First-principles data

r²SCAN run on Ag2Na4PSb (Amm2) finished: volume = 23.9 Å³/atom
LDA run on CsClF6 (R-3) finished: computed smallest direct gap = 3.443 eV